Simulation summary

DD-PBE0 on HSE06 geometries run on wurtzite aluminium nitride [P63mc], (N_{i}–Y_{Al}) defect complex, charge +2, spin 1/2, about C1 symmetry, nucleus: N with 4 Al at 1.86 to 1.89 Å, 2.69 Å from the atom with the most spin finished: ¹⁴N isotropic hyperfine coupling constant = 7.97 MHz, ¹⁴N anisotropic hyperfine constant b (A∥ = a + 2b) = 2.74 MHz, quadrupolar coupling constant CQ for nitrogen-14 = 0.33 MHz, spin-up minus spin-down electron count in the atom's Voronoi cell = 0.049 electrons
DD-PBE0 on HSE06 geometries run on wurtzite GaN [P63mc], B on Ga's site next to F on N's site, charge +1, spin 1/2, about C1 symmetry, nucleus: N with 4 Ga at 1.93 to 1.95 Å, 1.95 Å from the atom with the most spin (remark: this charge is never the stable one) finished: ¹⁴N isotropic hyperfine coupling constant = 34.6 MHz, ¹⁴N anisotropic hyperfine constant b (A∥ = a + 2b) = 3.09 MHz, quadrupolar coupling constant CQ for nitrogen-14 = 0.09 MHz, spin-up minus spin-down electron count in the atom's Voronoi cell = 0.071 electrons
HSE06 run on hexagonal boron nitride, (Si_{B}–C_{B}) defect complex, at the measured lattice, charge +1, spin 1/2, about C1 symmetry, nucleus: N with 3 B at 1.45 Å, 3.0 Å from the atom with the most spin finished: ¹⁴N isotropic hyperfine coupling constant = 16.1 MHz, ¹⁴N anisotropic hyperfine constant b (A∥ = a + 2b) = 4.32 MHz, quadrupolar coupling constant CQ for nitrogen-14 = -0.05 MHz, spin-up minus spin-down electron count in the atom's Voronoi cell = 0.092 electrons, s-orbital spin population in the atom's PAW sphere = 0.006 electrons, local p-channel spin population (PAW-sphere projection) = 0.051 electrons
HSE06 run on disilicon dinitride oxide [Cmc21], (C_{N}–C_{N}) defect complex, charge 0, spin 1, about C1 symmetry, nucleus: N with 3 Si at 1.72 to 1.73 Å, 2.83 Å from the atom with the most spin finished: ¹⁴N isotropic hyperfine coupling constant = 3.77 MHz, ¹⁴N anisotropic hyperfine constant b (A∥ = a + 2b) = 0.81 MHz, quadrupolar coupling constant CQ for nitrogen-14 = -2.15 MHz, asymmetry parameter η = 0.10, spin-up minus spin-down electron count in the atom's Voronoi cell = 0.030 electrons, s-orbital spin population in the atom's PAW sphere = 0.003 electrons